[AM05] ordered Sn0.25Si0.25Ge0.5 [R3m, no. 160], -3% isotropic strain within the (0001) plane: mean density of states in a window of roughly ±0.2 eV centred on E_F = 0.071 states/eV per atom, energy relative to the unstrained structure = 20.95 meV/atom, avg. in-plane stress (+ = tension) = -4.564 GPa